Calculated properties

When Ti3N2H (P-3m1, trigonal) is calculated with r²SCAN (remark: the magnetic order is undecided), the net spin moment is 0.1 μ_B/atom. When the (100) surface of Ba2La2O5 (Pbam) is calculated with r²SCAN (remark: on (100), next to La and O), the r2SCAN energy of H2 fragments coadsorbed on neighboring sites is -0.62 eV. When K2Na2OBr2 (I4/mmm) is calculated with r2SCAN+rVV10, the density ρ is 2.87 g/cm³, the formation energy with respect to competing phases is 35 meV/atom and the cohesion energy is 3.11 eV per atom. We ran r²SCAN on the (102) surface of La2CuGe6 (Amm2) and found that its E_surf is 0.9 J/m2. We ran DD-RSH-CAM with spin-orbit coupling on Cd2Si2As3P (C2, monoclinic) and found that its calculated smallest vertical gap relative to the band gap E_g, both from DD-RSH-CAM is 0.00 eV. When CeNiTeO6 (P42nm, tetragonal) is calculated with r2SCAN+U, the enthalpy of formation is -2.0 eV per atom. When the (01-15) facet of Y4GeS3 (R-3m, rhombohedral) is calculated with r²SCAN, the work function is 3.2 eV. We ran r²SCAN on In2SnO5 (Pnnm) and found that its enthalpy of formation is -1.7 eV per atom.